compound  case  theory  remark  result
thermal ALD of WSi2 on Si-terminated tetragonal WSi2(112) using W(C6H6)2 and then Si3H8  doses: 10 Pa for 2 s then 100 Pa for 10 s, with 5 s purges  a mean-field microkinetic model on rev-vdW-DF2 (worse than guessing on published processes)  this model missed its lab check; the model has no sink for the precursor's carbon, so any that stays limits growth; saturation is unsure, as dense layers rebuild the surface; no growth of WSi2, with solid C favoured; that may be false, as this functional puts deposition too far uphill  net areal density of Si atoms added per cycle at 400 °C 0.00 atoms/nm²; net areal density of W atoms added per cycle at 400 °C 0.00 atoms/nm²
thermal ALD of TaSi2 on Si-terminated TaSi2(10-12) using TaI5 and then SiH2Cl2  doses: 10 Pa for 2 s then 100 Pa for 10 s, with 5 s purges  a mean-field microkinetic model on rev-vdW-DF2 (worse than guessing on published processes)  this model missed its lab check; growth from the precursor alone may be false; whether it grows is reversed if a metal atom can join or leave the film with one halogen; no growth of TaSi2; that may be false, as this functional puts deposition too far uphill; the outcome rests on a by-product's vapour pressure, which is very unsure  net areal density of Si atoms added per cycle at 200 °C 0.00 atoms/nm²; net areal density of Ta atoms added per cycle at 200 °C 0.00 atoms/nm²
thermal ALD of TiSi2 on Si-terminated C49-TiSi2(021) (axes a < c < b) from TiCl4, then SiCl4, then H2  doses: 10 Pa for 2 s then 100 Pa for 10 s then 100 Pa for 10 s, with 5 s purges  a mean-field microkinetic model on RPBE//rev-vdW-DF2 (worse than guessing on published processes)  this model missed its lab check; no growth of TiSi2; that may be false, as this functional puts deposition too far uphill  net areal density of Si atoms added per cycle at 400 °C 0.00 atoms/nm²; net areal density of Ti atoms added per cycle at 400 °C 0.00 atoms/nm²